crystal & case & functional & remark & result \\
\hline
amorphous SiO2 with 4.1 OH per nm² & band of the O-H stretch of OH bonded to Si (2 modes per cell) at the reacting site before the step O-H* + SiH2I2 → O-SiH2I* + HI, 1.5 nm² cell & r²SCAN+rVV10 & one small patch, and a learned potential made the glass & mean bond length ⟨r⟩ of the stretching bonds 0.959 Å; Cartesian spring constant between the bonded atoms along the internuclear axis 50.8 eV/Å² \\
adsorbate-free Si(001)-(2x1) & band of the Si-C stretch of CH3 bonded to Si (mixed with the wag of SiH2 bonded to C and Si; one mode per cell) at the reacting site after the step SiH3CH3(g) → SiH2CH3* + H* (at the two atoms of one dimer (bare Si and bare Si)), 2.4 nm² surface cell & rev-vdW-DF2 & the product may have lower forms & mean bond length ⟨r⟩ of the stretching bonds 1.882 Å \\